First-principles data

A nearest-neighbor Va_Sn–Ta_Sn pair in rutile SnO2 (in the lowest form on its migration path) was studied in DFT-r2SCAN (remark: not checked against measurements), where its relaxation volume in charge state -3 with the Fermi level at the valence band maximum equals 7.3 Å³ and its relaxation volume at charge -3, Fermi level at the bottom of the conduction band equals -18.4 Å³.
A nearest-neighbor Li_i–Pt_Si pair in Si (in its lowest form at each charge) was studied in DFT-HSE06 (remark: the spin is unsure), where its relaxation volume ΔV_rel of the 0 charge state equals 4.1 Å³, its minimum dE_f/dε over defect orientations for biaxial tensile strain in the (001) plane, charge state 0 equals -142 meV/%, its (dE_f/dε_∥)_max over orientations, (001) biaxial strain, tension positive, q = 0 equals 23 meV/%, its strain sensitivity of the defect formation energy under [110] uniaxial tensile stress, signed minimum over orientations (q = 0) equals -108 meV/% and its highest slope of formation energy vs. tensile strain among defect orientations, uniaxial stress along [110], charge 0 equals 20 meV/%.
Zn on Al's site in rhombohedral LaAlO3 [R-3c] (in its lowest form at each charge) was studied in DD-r2SCAN (remark: rough, as the host's stress is far from linear; not checked against measurements), where its relaxation volume in charge state -1 with the Fermi level at the valence band maximum equals 9.3 Å³, its relaxation volume at charge -1, Fermi level at the bottom of the conduction band equals 10.6 Å³, its dE_f/dε_∥ ((001) biaxial strain, tension positive, charge state -1, E_F = E_VBM) equals -207 meV/% and its first derivative of the defect formation energy with respect to tensile strain, [100] uniaxial stress, q = -1, Fermi level pinned at the top of the valence band equals -48 meV/%.
Within DFT-r2SCAN, a nearest-neighbor Sr_Hf–F_O pair in m-HfO2 (in its lowest form at each charge) (remark: not checked against measurements) is found to have a relaxation volume in charge state -1 with the Fermi level at the valence band maximum of 13.7 Å³, a relaxation volume at charge -1, Fermi level at the bottom of the conduction band of 12.9 Å³, a dE_f/dε_∥ ((001) biaxial strain, tension positive, charge state -1, E_F = E_VBM) of -245 meV/% and a first derivative of the defect formation energy with respect to tensile strain, [100] uniaxial stress, q = -1, Fermi level pinned at the top of the valence band of -124 meV/%.
F at a vacancy trap on the Ru sublattice of RuTi [Pm-3m] (F next to 1 Ru and 4 Ti) was studied in DFT-r2SCAN (remark: rough, from a coarse k-mesh), where its Ω_rel equals 0.6 Å³.
Within DD-r2SCAN, a nearest-neighbor Li_Al–Li_Al pair in AlN (in its lowest form at each charge) (remark: the pair may not be bound; not checked against measurements) is found to have a relaxation volume in charge state -2 with the Fermi level at the valence band maximum of 7.7 Å³, a relaxation volume at charge -2, Fermi level at the bottom of the conduction band of -6.3 Å³, a dE_f/dε_∥ ((001) biaxial strain, tension positive, charge state -2, E_F = E_VBM) of -417 meV/%, a minimum ∂E_form/∂ε over orientations, uniaxial tension along [100] with lateral relaxation, charge state -2, Fermi level at E_v of -170 meV/% and a max. dE_f/dε over orientations (uniaxial stress ∥ [100], tensile ε > 0, q = -2, E_F = E_VBM) of -138 meV/%.
Within DFT-r2SCAN, interstitial Ni in HfSiO4 [I41/amd] (in the lowest form on its migration path) (remark: not checked against measurements) is found to have a relaxation volume in charge state +2 with the Fermi level at the valence band maximum of 7.5 Å³ and a relaxation volume at charge +2, Fermi level at the bottom of the conduction band of 15.4 Å³.
Within DFT-r2SCAN, a nearest-neighbor Cl_C–As_Si pair in 4H-SiC [P63mc] (in its lowest form at each charge) (remark: not checked against measurements) is found to have a relaxation volume in charge state +1 with the Fermi level at the valence band maximum of 16.3 Å³, a relaxation volume at charge +1, Fermi level at the bottom of the conduction band of 16.6 Å³, a dE_f/dε_∥ ((001) biaxial strain, tension positive, charge state +1, E_F = E_VBM) of -430 meV/%, a minimum ∂E_form/∂ε over orientations, uniaxial tension along [100] with lateral relaxation, charge state +1, Fermi level at E_v of -180 meV/% and a max. dE_f/dε over orientations (uniaxial stress ∥ [100], tensile ε > 0, q = +1, E_F = E_VBM) of -156 meV/%.
Interstitial Pd in wurtzite ZnO [P63mc] (in the lowest form on its migration path) was studied in DFT-HSE06 (remark: a rival form or path lies close; not checked against measurements), where its relaxation volume in charge state +1 with the Fermi level at the valence band maximum equals 19.2 Å³ and its relaxation volume at charge +1, Fermi level at the bottom of the conduction band equals 21.8 Å³.
Y on Ca's site next to a vacancy of Ca in CaF2 [Fm-3m] (in its lowest form at each charge) was studied in DD-r2SCAN (remark: not checked against measurements), where its relaxation volume in charge state -1 with the Fermi level at the valence band maximum equals 10.7 Å³, its relaxation volume at charge -1, Fermi level at the bottom of the conduction band equals -0.6 Å³, its lowest (most negative or least positive) strain derivative of the formation energy among defect orientations, (001) biaxial tension, charge state -1, Fermi level at the valence band maximum equals -95 meV/%, its biaxial strain coefficient of the defect formation energy ((001) plane, tensile positive), highest value over all orientations, charge state -1, Fermi energy at the valence-band edge equals -89 meV/%, its minimum ∂E_form/∂ε over orientations, uniaxial tension along [110] with lateral relaxation, charge state -1, Fermi level at E_v equals -30 meV/% and its max. dE_f/dε over orientations (uniaxial stress ∥ [110], tensile ε > 0, q = -1, E_F = E_VBM) equals -23 meV/%.
A nearest-neighbor Fe_Ga–Be_Ga pair in β-Ga2O3 [C2/m] (in its lowest form at each charge) was studied in DFT-r2SCAN (remark: not checked against measurements), where its relaxation volume in charge state -1 with the Fermi level at the valence band maximum equals -5.2 Å³ and its relaxation volume at charge -1, Fermi level at the bottom of the conduction band equals -12.5 Å³.
A nearest-neighbor Y_Hf–Mg_Hf pair in HfZrO4 [Pc] (an ordered alloy, in its lowest form at each charge) was studied in DFT-r2SCAN (remark: not checked against measurements), where its relaxation volume in charge state -1 with the Fermi level at the valence band maximum equals 7.4 Å³, its relaxation volume at charge -1, Fermi level at the bottom of the conduction band equals 5.3 Å³, its dE_f/dε_∥ ((001) biaxial strain, tension positive, charge state -1, E_F = E_VBM) equals -44 meV/% and its first derivative of the defect formation energy with respect to tensile strain, [100] uniaxial stress, q = -1, Fermi level pinned at the top of the valence band equals 74 meV/%.
Within DFT-HSE06, a nearest-neighbor F_O–B_Be pair in bromellite (BeO) (in its lowest form at each charge) (remark: not checked against measurements) is found to have a relaxation volume ΔV_rel of the 0 charge state of 5.2 Å³, a formation energy sensitivity to equibiaxial tensile strain in the (001) plane for the defect with charge 0, ∂E_form/∂ε of -135 meV/%, a strain sensitivity of the defect formation energy under [100] uniaxial tensile stress, signed minimum over orientations (q = 0) of -130 meV/% and a highest slope of formation energy vs. tensile strain among defect orientations, uniaxial stress along [100], charge 0 of 44 meV/%.
Within DFT-r2SCAN, O_i in NbSi2 [P6222] (most stable site, O next to 2 Si) (remark: rough, from a coarse k-mesh) is found to have an Ω_rel of 7.8 Å³.
A nearest-neighbor Va_Zr–P_Si pair in ZrSiO4 [I41/amd] (in its lowest form at each charge) was studied in DD-r2SCAN (remark: not checked against measurements), where its relaxation volume in charge state -1 with the Fermi level at the valence band maximum equals 2.8 Å³, its relaxation volume at charge -1, Fermi level at the bottom of the conduction band equals -1.5 Å³, its dE_f/dε_∥ ((001) biaxial strain, tension positive, charge state -1, E_F = E_VBM) equals -28 meV/%, its minimum ∂E_form/∂ε over orientations, uniaxial tension along [100] with lateral relaxation, charge state -1, Fermi level at E_v equals -98 meV/% and its max. dE_f/dε over orientations (uniaxial stress ∥ [100], tensile ε > 0, q = -1, E_F = E_VBM) equals 71 meV/%.
Within DD-r2SCAN, a nearest-neighbor S_C–S_C pair in diamond (C) (in its lowest form at each charge) is found to have a relaxation volume ΔV_rel of the 0 charge state of 15.5 Å³, a formation energy sensitivity to equibiaxial tensile strain in the (001) plane for the defect with charge 0, ∂E_form/∂ε of -810 meV/%, a strain sensitivity of the defect formation energy under [110] uniaxial tensile stress, signed minimum over orientations (q = 0) of -549 meV/% and a highest slope of formation energy vs. tensile strain among defect orientations, uniaxial stress along [110], charge 0 of -252 meV/%.
Ca on Zr's site next to Ti on Zr's site in monoclinic ZrO2 [P21/c] (in its lowest form at each charge) was studied in DFT-r2SCAN (remark: the pair may not be bound; not checked against measurements), where its relaxation volume in charge state -3 with the Fermi level at the valence band maximum equals 9.0 Å³ and its relaxation volume at charge -3, Fermi level at the bottom of the conduction band equals 8.7 Å³.
Sn_Co in face-centered cubic Co was studied in DFT-PBEsol (remark: the same calculation in RPBE missed its lab check), where its Ω_rel equals 8.0 Å³, its biaxial strain coefficient of the formation energy, (111) plane, tensile strain positive equals -174 meV/% and its formation energy change per unit tensile strain under [100] uniaxial stress equals -32 meV/%.
Within DFT-r2SCAN, Br migration by the interstitial mechanism in Pt [Fm-3m] (at the highest saddle for diffusion in three dimensions, Br next to 8 Pt, host Pt displaced off the lattice sites) (remark: run without spin, though r2SCAN would give the crystal moments; rough, from a coarse k-mesh) is found to have an Ω_rel of 33.1 Å³.
Ar migration by the interstitial mechanism in ScAl [Pm-3m] (at the highest saddle for diffusion in three dimensions, Ar next to 4 Sc and 3 Al, host Sc/Al displaced off the lattice sites) was studied in DFT-r2SCAN (remark: rough, from a coarse k-mesh), where its Ω_rel equals 39.4 Å³.
P on N's site next to a vacancy of N in theta-TaN [P-6m2] (in the lowest form on its migration path) was studied in DFT-r2SCAN (remark: a rival form or path lies close; not checked against measurements), where its Ω_rel equals 10.6 Å³.
Within DFT-r2SCAN, a nearest-neighbor Va_O–F_O pair in α-quartz GeO2 (in its lowest form at each charge) (remark: not checked against measurements) is found to have a relaxation volume in charge state -1 with the Fermi level at the valence band maximum of -13.8 Å³, a relaxation volume at charge -1, Fermi level at the bottom of the conduction band of -20.4 Å³, a dE_f/dε_∥ ((001) biaxial strain, tension positive, charge state -1, E_F = E_VBM) of 39 meV/%, a minimum ∂E_form/∂ε over orientations, uniaxial tension along [100] with lateral relaxation, charge state -1, Fermi level at E_v of 7 meV/% and a max. dE_f/dε over orientations (uniaxial stress ∥ [100], tensile ε > 0, q = -1, E_F = E_VBM) of 16 meV/%.
Within DFT-r2SCAN, a nearest-neighbor Mo_In–Ga_In pair in c-In2O3 (in its lowest form at each charge) (remark: not checked against measurements) is found to have a relaxation volume in charge state +2 with the Fermi level at the valence band maximum of -10.0 Å³ and a relaxation volume at charge +2, Fermi level at the bottom of the conduction band of 0.8 Å³.
Within DFT-HSE06, a nearest-neighbor Sc_Mg–N_O pair in MgO (in its lowest form at each charge) (remark: not checked against measurements) is found to have a relaxation volume in charge state +1 with the Fermi level at the valence band maximum of 7.4 Å³ and a relaxation volume at charge +1, Fermi level at the bottom of the conduction band of 17.7 Å³.